Calculations on the reaction AlMe2(OiPr) → AlMe(OiPr)* + Me* (AlMe2(OiPr) = isopropoxodimethylaluminium) on Cu2O(100) with 5.6 bridging OH/nm² (model of native copper oxide) (1.43 nm² cell) with r²SCAN+rVV10 yield a Bader charge of the reacting Cu atom at the transition state of 0.43 e, a Bader charge of the reacting O atom at the transition state of -1.45 e, a Bader charge of the reacting Al atom at the transition state of 2.49 e and a Bader charge of the reacting C atom at the transition state of -0.35 e.

Calculations on the reaction [C6H6N]* + Hf(OtBu)4 → OtBu* + [C6H6N]Hf(OtBu)3 (Hf(OtBu)4 = tetrakis(tert-butoxo)hafnium) at a full inhibitor layer of aniline (bound by aniline → C6H6N* + ½ H2; 5.4 per nm²), less one molecule per cell, on bare (111) face of copper (1.48 nm² cell) with r²SCAN+rVV10 (remark: a surface atom is drawn up, over an unknown barrier; an inhibitor lifts off the surface, over an unknown barrier; an unconfirmed saddle) yield a Bader charge of the reacting Cu atom at the transition state of 0.75 e, a Bader charge of the reacting N atom at the transition state of -1.32 e, a Bader charge of the reacting Hf atom at the transition state of 2.59 e and a Bader charge of the reacting O atom at the transition state of -1.21 e.